DFT results

An O atom (neighbours Ga at 1.92 Å (which has 5 O), Ga at 1.98 Å (5 O), Zn at 2.04 Å (4 O), In at 2.29 Å (6 O)) in amorphous mixed oxide of indium, gallium and zinc in the atomic proportions 2:1:1 (defect-free, melt-quenched sample 8, broadened by 1 eV, energy scale aligned to the experimental peak of ZnO) was studied in LAK with a full core hole on r2SCAN geometries (remark: such values missed their lab check; a learned potential made the glass), where its oxygen K-edge XAS onset (0.25 Mb cross-section threshold) equals 532.24 eV, its intensity-weighted mean energy of the O K-edge absorption (528–548 eV) equals 538.88 eV, its O K-edge NEXAFS peak position (1st of 3) equals 533.9 eV, its hν at the 2nd of 3 O K-edge absorption maxima equals 539.7 eV and its O K-edge XANES peak position (peak 3 of 3) equals 542.7 eV. The reaction Si-O + HBr → Si-Br + H-O of one molecule with one Si-O bond in Hf2Si2O5N2 (amorphous) (one site picked for a low-lying TS, d(Si–O) = 1.61 Å, ∠Si–O–Si = 176°, attacked Si bound to 3 O + 1 N, leaving O to 2 Si) was studied in PBE0-D3(BJ) on r2SCAN+rVV10 geometries (remark: not checked against measurements; a learned potential made the glass; other bonds change too; the search is unsure in glasses with a metal), where its energy of the unreacted molecule adjacent to the bond vs. the isolated molecule and guest-free glass equals 0.45 eV. The (F(O) + Al(Zr)) complex in monoclinic ZrO2 (charge +1, spin 1/2, on the O site with 3 Zr at a mean 2.09 Å, about C1 symmetry, nucleus: O with 1 Al at 1.93 Å and 3 Zr at 2.24 to 2.77 Å, 2.38 Å from the atom with the most spin) was studied in DD-PBE0 on HSE06 geometries (remark: a lower, rearranged state exists), where its Fermi contact hyperfine coupling a_iso of ¹⁷O equals -32.5 MHz, its anisotropic ¹⁷O hyperfine coupling constant b (A∥ = a + 2b) equals -34.2 MHz, its C_Q(¹⁷O) equals -3.45 MHz and its site spin magnetisation (Voronoi-cell integration) equals 0.211 electrons. Within HSE, Zn replacing Hf near the interface of an amorphous HfO2 layer on amorphous InGaZnO4 (interface 2, depth 0.5 Å into a-HfO2, 8 oxygen neighbors) (remark: one site in one model) is found to have a total spin moment in charge state +2 of 0.00 μB, a d_min of the Zn atom (bond to O, q = +2) of 1.955 Å and an IAO partial charge on Zn (charge state +2) of 1.52 e. Within r2SCAN+rVV10//rev-vdW-DF2, CH2OH on acac-precovered Rh(111) (1.9 acac/nm²) (1.57 nm² cell, acac: acetylacetonate) (remark: the same calculation in rev-vdW-DF2 missed its lab check on clean surfaces; the slab's lower magnetic state isn't used) is found to have a formation energy referenced to gas-phase CH4, H2O and H2 of 0.78 eV. Within r²SCAN, In on Hf's site next to Mg on Hf's site in monoclinic HfO2 (P21/c) (charge -1) (remark: such values missed their lab check, which had only other elements) is found to have an initial-state chemical shift of the hafnium 4f binding energy for one atom 4.4 Å from the centre of the defect, referenced to the perfect lattice of -0.28 eV and an initial-state chemical shift of the hafnium 4f binding energy for one atom 4.5 Å from the centre of the defect, referenced to the perfect lattice of -0.19 eV. the formation of B(CH2)(CH3)2 and NH3 from B(CH3)3 and NH2 via gas-phase abstraction was studied in ωB97X-D3(BJ), where its distance between the C and H atoms of the reacting bond in the first reactant equals 1.11 Å, its C–H Mayer bond order in the first reactant (reacting bond) equals 0.91 and its q(C) at the reaction center of reactant 1 (Hirshfeld) equals -0.22 e. Within GGA-PBEsol, the band of the antisymmetric C-H stretch of CH3 bonded to Si (4 modes per cell) at the reacting site before the step O-H* + SiMe3(NMe2) → O-SiMe3* + HNMe2 on trimethylsilylated α-cristobalite SiO2(101) (2.4 OSiMe3/nm², 2.4 OH/nm²) (cell covering 1.6 square nanometres) (remark: not checked against measurements; one of several forms of this termination) is found to have an infrared intensity per cell for polarization perpendicular to the surface of 3.6 km/mol. Within transition-state theory on r2SCAN+rVV10, a single Au adatom on monolayer WSe2 under 3% of biaxial tension (remark: this method missed its lab check on barriers; only a scale, as the barrier is under 3 kT) is found to have a hop frequency per pathway in the easiest direction at 25 °C of 2.1e+11 s⁻¹, a hop frequency per pathway in the easiest direction at 100 °C of 2.4e+11 s⁻¹, a hop frequency per pathway in the easiest direction at 250 °C of 2.8e+11 s⁻¹ and a hop frequency per pathway in the easiest direction at 400 °C of 3e+11 s⁻¹. Within HSE06+D3(BJ)//r2SCAN+rVV10, Cr/1T-HfS2 monolayer (single adatom) (remark: the same calculation in r2SCAN+rVV10 missed its lab check on metal adatoms; the program warned about an electronic state; may depend on the cell and k-mesh) is found to have an atomic adsorption energy with respect to the isolated atom (negative means binding) of -2.315 eV. Within r²SCAN, a Ga vacancy with added H near the interface of amorphous SiO2 on β-Ga2O3(-201) (depth 2.5 Å in β-Ga2O3 (from interface 1)) (remark: one site in one model; includes a wider rearrangement of the stack; not checked against measurements) is found to have an E_b(H) at constant q = +1 (vs. free H atom, E_b > 0 means bound) of 4.57 eV, an E_b(H) at constant q = 0 (vs. free H atom, E_b > 0 means bound) of 4.69 eV and a binding energy (positive if bound) relative to a free H atom (Fermi level at the VBM of β-Ga2O3) of 4.99 eV. Within r²SCAN, the (V(In) + Sn(In)) complex in CuAu-type In0.5Ga0.5As (alternating In and Ga (001) planes (real alloy largely random), charge state -2) (remark: such values missed their lab check, which had only other elements; one k-point can split like atoms by about 0.3 eV) is found to have a ΔE_B(Ga 2p) relative to the perfect crystal (initial state, mean of 2 atoms 3.5 Å from the defect centre) of -0.45 eV, a ΔE_B(Ga 2p) relative to the perfect crystal (initial state, mean of 2 atoms 3.6 Å from the defect centre) of -0.47 eV, a ΔE_B(In 3d) relative to the perfect crystal (initial state, mean of 2 atoms 4.5 Å from the defect centre) of -0.52 eV, a ΔE_B(Ga 2p) relative to the perfect crystal (initial state, mean of 4 atoms 5.3 Å from the defect centre) of -0.58 eV and an initial-state chemical shift of the indium 3d binding energy for one atom 6.0 Å from the centre of the defect, referenced to the perfect lattice of -0.49 eV.